DFT results

1. RbInW₂O₈ (P-3m1, no. 164), electrons: r2SCAN + spin-orbit coupling (remark: The electrons are so heavy that they may hop rather than move in bands, which the calculation assumes) maximum power factor per unit relaxation time (PF/τ) at room temperature 11 ×10¹⁰ W/(m K² s), maximum power factor per unit relaxation time (PF/τ) at 600 K 8.2 ×10¹⁰ W/(m K² s), maximum power factor per unit relaxation time (PF/τ) at 900 K 7.0 ×10¹⁰ W/(m K² s)
2. CuAl₂Cr₃S₈ (R3m, no. 160): r²SCAN formation energy -1.10 eV atom⁻¹